## ilmenite-type ZnSiO3 [R-3]
WC results
remark: doubtful: it includes the strain energy of another functional's geometry
enthalpy of formation: -2.23 eV/atom
observed: ZnSiO3 (phase not stated): formation enthalpy -294.6 kcal/mol, or -2.555 eV/atom (298 K)

## Mo₄Rh₃Pt [Cmm2, #35]
PBEsol results
ρ(300 K): 11.1 μΩ-cm

## Mg₆SeS₅ [P6̄2m, #189]
r²SCAN results
enthalpy of formation: -1.62 eV/atom

## YGaF6 [Fm-3m]
revTPSS results
theoretical energy gap: 7.01 eV